First-principles data

HISS gives the (100) K2PtH4 surface [P42/mnm, no. 136] (8.3 Å film) a calculated band-gap energy of 4.44 eV.